At the PBEsol level, MnGa2S4 in I-4 shows a ΔH_f of -0.66 eV per atom.

According to rev-vdW-DF2, Mg5Pt3 in Cmmm (remark: doubtful: it includes the strain energy of another functional's geometry) has a ΔH_f of -0.69 eV per atom.